First-principles data

Crystal	Symmetry	Method	avg. distance from Al to its 6 NNs [angstrom]	avg. distance from La to its 6 NNs [angstrom]
Cu$_{3}$La$_{2}$AlO$_{6}$	#12	r2SCAN	1.951	2.437